First-principles data

RuPt2Al3 in P-3m1 | the learned potential PET-MAD, at its own relaxed structure and not DFT's | atomic volume predicted by a machine-learning interatomic potential: 13.98 A^3/atom | energy of formation ΔE_f from a machine-learned interatomic potential: -0.980 eV atom⁻¹ | energy relative to competing phases (MLIP): 35 meV/atom
Pt2ZnAl in Fm-3m | the learned potential PET-MAD, at its own relaxed structure and not DFT's | atomic volume predicted by a machine-learning interatomic potential: 14.28 A^3/atom | energy of formation ΔE_f from a machine-learned interatomic potential: -0.822 eV atom⁻¹ | energy relative to competing phases (MLIP): 57 meV/atom
Ba2PtO2F2 in I4/mmm | the learned potential PET-MAD, at its own relaxed structure and not DFT's | atomic volume predicted by a machine-learning interatomic potential: 17.49 A^3/atom | energy of formation ΔE_f from a machine-learned interatomic potential: -2.691 eV atom⁻¹ | energy relative to competing phases (MLIP): 196 meV/atom